Computed values

Compound  Symmetry  System  Functional  Formation energy [eV/atom]
CuCrF7  C2/m  -  r²SCAN+U+rVV10  -2.16
Ba3IrO5  I4/mmm  -  r2SCAN  -2.21
In2B3  C2/m  -  r2SCAN  0.02
BaTcO3  P63/mmc  -  HSE06  -2.25
Co3AuO6  C2/m  -  HSE06  -0.86
Hf2NbFe  R-3m  -  r2SCAN  -0.04
HgTa4O11  C2/c  -  r²SCANh  -2.78
HfMnSn2  I4/mmm  -  r2SCAN  -0.22
W3Pb  P4/nmm  -  r2SCAN  0.05
TeO2F2  P21/c  -  r²SCANh  -1.52
MnRhZrO5  Cc  -  r²SCAN+U  -2.29
Sr2MgAlN3  Pc  -  r2SCAN  -1.07
BaZrSe3  C2/m  non-spin-polarized  r²SCANh  -1.95
SrTaCu2As3  Cmce  -  r2SCAN  -0.55
Sc2Ge5  Imma  -  r2SCAN  -0.47
Ag2ZnSb  P-1  -  r²SCAN+rVV10  -0.01
MnGa2Si3  Cmmm  -  r2SCAN  -0.04
Cu5MnGa6O13  P-6m2  -  r²SCAN+U  -1.64
In2GeTe4  P21  -  r²SCAN+rVV10  -0.29
YVI5  C2/m  -  r²SCAN+U+rVV10  -1.18
Fe16Al4Ge3O32  P1  -  r2SCAN  -1.90
SrZr2VN5  P21/m  -  r2SCAN  -1.46
NbCrPt5  Amm2  -  r2SCAN  -0.58
GaV4O10  C2/m  -  r2SCAN  -2.33
P8O17  P21/m  -  r²SCAN+rVV10  -2.03
KBiRe2O6  Pmn21  -  r²SCAN+rVV10  -1.56
GeN  P63/mmc  -  r2SCAN  0.07
YCoTiI7  C2/m  -  r²SCAN+U+rVV10  -1.01
SiSb4  R-3m  -  r²SCAN+rVV10  0.22
VCo3Pd2  C2/m  -  r2SCAN  -0.05
Ge2SiS6  Fdd2  -  r²SCAN+rVV10  -0.52
Hf3N4  C2/m  non-spin-polarized  r2SCAN  -1.88